Computed values

Crystal & Symmetry & Theory & Result \\
\hline
orthorhombic Cu$_6$S$_4$Se$_4$SnW & Imm2 & LDA & theoretical band-gap energy 0.20 eV \\
TaV2Ga & P4/mmm & r2SCAN & volume per atom 14.8 Å3/atom \\